Computed values

## a-InGaZnO4, O atom (neighbours In at 2.12 Å (which has 4 O), Ga at 2.12 Å (6 O), In at 2.13 Å (6 O), In at 2.42 Å (6 O); 2.21 Å from the defect) at an O vacancy (charge +2; the missing O was bonded to 3 In and 1 Ga; nearest metals In at 2.1 Å, Ga at 2.3 Å, In at 2.5 Å, In at 3.0 Å and Ga at 3.3 Å)
r²SCAN results
remark: not checked against measurements; a learned potential made the glass; includes a lasting rearrangement of the glass; without the cell's charged background, about 0.2 eV higher per unit of positive charge; with the core hole its sign may differ
initial-state O 1s core-level binding energy shift relative to the O average in the defect-free film: 0.34 eV
initial-state oxygen 1s core-electron binding energy minus that of the same atom without the defect: 0.91 eV